DFT results

| Crystal | Space group | System | Method | Remark | Result | lab value |
|---|---|---|---|---|---|---|
| Hf5MnFe4(110) slab | #123 | 8.8 Å slab | HSE06 | - | DOS near E_F (about ±0.2 eV) 0.358 states/eV per atom; spin polarization ratio near the Fermi energy -1.08 %; maximum atom-resolved spin moment 3.732 μ_B | - |
| 2H-NbSe2 | - | iodine incorporated on the selenium sublattice, on 1 of 16 sublattice sites | r²SCAN+D3(BJ) | - | substitution energy E_sub -0.24 eV | - |
| B11 TiAu | P4/nmm | (100) surface, 8.3 Å film | r2SCAN | - | mean nearest-neighbour (NN) spacing 2.670 Å; slab thickness between the outermost nuclei 6.627 Å; closest atom–atom distance 2.636 Å | - |
| beta-Nb2C | - | lanthanum incorporated on the niobium sublattice, 5.56% La doping | r2SCAN | - | lattice parameter along the a axis 5.497 Å; cell parameter along the c axis 4.996 Å; ⟨d_NN⟩ (dopant site, 3-fold coordination) 2.476 Å; volume change per atom 3.281 % | - |
| Ca2Ni3As4 | #99 | - | PBEsol | - | DOS near E_F (about ±0.4 eV) 0.551 states/eV per atom | - |
| orthorhombic Mo2C(110) slab | - | 11.1 Å slab | HISS | doubtful: it includes the strain energy of another functional's geometry | surface energy γ 3.19 J m-2 | - |
| Fe4Pt5Ni(110) slab | #123 | 7.6 Å slab | PET-OMat-S (machine-learned potential) | - | surface energy γ 2.18 J m-2 | - |
| La2Cu2P3 | #2 | neutral vacant lanthanum site (10-fold site), 28-atom cell, chemical potentials of the pure elements | MS1 | doubtful: it includes the strain energy of another functional's geometry | formation energy E_f 5.05 eV | - |
| W4Mo2C3 | #8 | neutral vacant tungsten site (site 1 of 3), 27-atom cell, chemical potentials of the pure elements | r2SCAN | - | formation energy E_f 1.59 eV | - |
| CuIrRu8Ni6 | #12 | - | r2SCAN | - | cell volume per atom 12.5 A^3/atom | - |
| InMnF3 | #40 | - | HSE06 | not the ground state | calculated E_gap 2.99 eV | - |
| KNaCd2Sb2(11-20) slab | #164 | 9.6 Å slab | LDA | - | EA 3.47 eV | - |
| Ga6Al2NP7 | #8 | - | PBEsol | - | calculated E_LUMO − E_HOMO 0.000 eV | - |
| CaYPt2 | #123 | - | PET-OMat-S (machine-learned potential) | - | G_VRH 29.60 GPa; polycrystalline Young's modulus (Hill) 78.73 GPa; c11 114.8 GPa; c12 64.48 GPa; c13 57.10 GPa; c33 108.8 GPa | - |
| CuInSi2O6 | #146 | cadmium incorporated on the copper sublattice, on 1 of 4 sublattice sites | HSE06 | doubtful: it includes the strain energy of another functional's geometry | substitution energy E_sub 1.34 eV | - |
| delafossite LaCuO2 | #166 | - | OFR2 | - | calculated max. energy gap near E_F 2.483 eV; calculated E_LUMO − E_HOMO 2.483 eV | - |
| TiTa2W8 | C2/m | (100) surface, 15.6 Å film | vdW-DF3-opt1 | - | work function φ 4.24 eV | - |
| brookite (TiO2) | - | (010) facet, 4.6 Å slab | PBEsol | - | valence band maximum below the vacuum level 8.09 eV | TiO2 (phase not stated): ionisation energy 7.3 eV |
| SrCa2MgAu4(10-10) slab | #166 | 5.7 Å slab | r2SCAN | - | surface energy γ 0.71 J m-2 | - |
| Ga2Al3PAs4 | R3m | - | PET-MAD-S 1.6 (machine-learned potential) | without LO-TO splitting | highest optical phonon frequency at Γ 436 cm⁻¹ | - |
| Cu4MoSO10 | #8 | - | SOGGA | doubtful: it includes the strain energy of another functional's geometry | ΔH_f -1.08 eV/atom | - |
| SrAg8Ga4 | #12 | neutral vacant gallium site, supercell size: 26 atoms | HSE06 | - | DOS near E_F (about ±0.4 eV) 0.283 states/eV per atom | - |
| TaRu | #65 | - | v2-sregTM | - | DOS near E_F (about ±0.2 eV) 0.857 states/eV per atom; Fermi-surface average of v_F 4.481 10⁵ m/s | - |
| Sc5PdGa4(110) slab | #123 | 7.0 Å slab | r2SCAN | - | DOS near E_F (about ±0.2 eV) 1.057 states/eV per atom | - |